Calculated properties

When RuIr in R-3m (+1.2% shear strain between [0001] and [1-100]) is calculated with r²SCAN, the mean distance to the nearest neighbour is 2.694 Å, the shortest distance from Ir to its first shell of neighbours is 2.694 Å and the longest distance from Ir to its first shell of neighbours is 2.717 Å.
We ran GGA-PBE on SnSi5 in P3m1 (on the lattice of GeSi5) and found that its mean distance to the nearest neighbour is 2.337 Å and its mean distance from the Sn site to its 4 nearest neighbours is 2.486 Å.
We ran GGA-PBEsol on a two-dimensional (2D) nanosheet of Ta3SnSe8 and found that its mean distance to the nearest neighbour is 2.598 Å, its height between the outermost atoms is 3.122 Å, its lattice constant a is 7.329 Å and its mean distance from the Ta site to its 6 nearest neighbours is 2.594 Å.
When Pd2TeSe3 in P21 (+2.4% biaxial strain in the (010) plane, other dimensions held) is calculated with GGA-PBEsol, the mean distance to the nearest neighbour is 2.559 Å, the shortest distance from Se to its first shell of neighbours is 2.472 Å and the longest distance from Se to its first shell of neighbours is 2.717 Å.
When PdNi7Ge4Si4 in Pm (+2.25% biaxial strain in the (001) plane, other dimensions held) is calculated with GGA-PBE, the mean distance to the nearest neighbour is 2.364 Å, the shortest distance from Si to its first shell of neighbours is 2.311 Å and the longest distance from Si to its first shell of neighbours is 2.724 Å.
When IrWO5 in Amm2 (+2% uniaxial strain along [010], other dimensions held) is calculated with r²SCAN, the mean distance to the nearest neighbour is 1.896 Å, the shortest distance from O to its first shell of neighbours is 1.784 Å and the longest distance from O to its first shell of neighbours is 2.074 Å.
We ran GGA-PBEsol on Ge3Si in P63mc (+4.5% shear strain between [0001] and [1-100]) and found that its mean distance to the nearest neighbour is 2.418 Å, its shortest distance from Si to its first shell of neighbours is 2.407 Å and its longest distance from Si to its first shell of neighbours is 2.436 Å.
When A15 Ti3Ir (-3% biaxial strain in the (111) plane, other dimensions held) is calculated with r²SCAN, the mean distance to the nearest neighbour is 2.511 Å, the shortest distance from Ti to its first shell of neighbours is 2.452 Å and the longest distance from Ti to its first shell of neighbours is 3.043 Å.
When GaB5N6 in P-62m (on the lattice of InB5N6) is calculated with r2SCAN+D3(BJ), the mean distance to the nearest neighbour is 1.521 Å and the mean distance from the Ga site to its 3 nearest neighbours is 1.796 Å.
When Ce2Al2GeSi in Imm2 (+2% uniaxial strain along [001], other dimensions held) is calculated with GGA-PBE, the mean distance to the nearest neighbour is 2.719 Å, the shortest distance from Al to its first shell of neighbours is 2.450 Å and the longest distance from Al to its first shell of neighbours is 2.502 Å.
We ran PBE+D3(BJ) on ZnCd3Se4 in I-42m (-2.4% uniaxial strain along [110], other dimensions held) and found that its mean distance to the nearest neighbour is 2.609 Å, its shortest distance from Zn to its first shell of neighbours is 2.543 Å and its longest distance from Zn to its first shell of neighbours is 2.557 Å.
We ran GGA-PBE on LaLuAl2O6 in Pmma (-3.6% biaxial strain in the (010) plane, other dimensions held) and found that its mean distance to the nearest neighbour is 1.934 Å, its shortest distance from Lu to its first shell of neighbours is 2.180 Å and its longest distance from Lu to its first shell of neighbours is 2.307 Å.